Simulation summary

compound & symmetry & system & method & result \\
\hline
Al2 Hf1 O6 Pb1 & Imm2 & - & PBE & volume per atom 10.8 Å³/atom \\
Ta3Sn & P63/mmc & on the lattice of V3Sn & PBE & N(E) within ~0.2 eV of E$_{F}$ 0.859 states/eV per atom \\